DFT results

## LaRh$_2$Si$_2$N (No. 139)
hybrid DFT (HSE06) results
B$_0$: 183 GPa

## ZrAuZn$_4$ (No. 191), biaxial ε$_∥$ = -0.8%, (11-20) plane
r2SCAN+SOC results
electronic DOS in a window of about ±0.2 eV centered on the Fermi energy: 0.378 states/eV per atom

## Mg$_4$HgS$_2$Se$_3$ (No. 160)
DFT (LDA) results
computed smallest direct gap: 0.608 eV

## MgZnO$_2$ (No. 166)
SCAN results
remark: doubtful: it includes the strain energy of another functional's geometry
relative energy vs. the P4/mmm polymorph: 6.18 meV per atom

## MgHfGeO$_5$ (No. 36)
r2SCAN+D3(BJ)-ATM results
ε$_∞$ (isotropic average): 3.588
directionally averaged long-wavelength refractive index: 1.894

## Al$_3$NPAs (No. 156), biaxial ε$_∥$ = +1%, (11-20) plane
DFT (r2SCAN) results
wavenumber of the lowest-lying optical phonon at the Brillouin zone centre (negative if imaginary): 87.56 cm^-1

## CaZn$_4$SeTe$_4$ (No. 44)
r2SCAN+D3(BJ) results
wavenumber of the lowest-lying optical phonon at the Brillouin zone centre (negative if imaginary): 15.73 cm^-1
ε$_∞$ (isotropic average): 6.767
directionally averaged long-wavelength refractive index: 2.601

## Hg$_2$Zn$_4$S$_5$Se (No. 160)
r2SCAN+D3(BJ)+SOC results
electron band mass: 0.13 m_0